{"compound": "NiAs-type AlAs", "space_group": "P63/mmc", "system": "Na substituting for Al, 4.17% Na", "method": "r²SCAN+SOC", "electronic DOS in a window of about ±0.4 eV centered on the Fermi energy [states/eV per atom]": 0.268}
{"compound": "Mg6Pd5Sn", "space_group": "#71", "method": "PET-OMAD-S (machine-learned potential)", "remark": "doubtful: it relaxed to a cell whose proportions differ from the given one's by over 8%; without LO-TO splitting", "maximum zone-center phonon frequency (no LO-TO splitting) [cm⁻¹]": 301}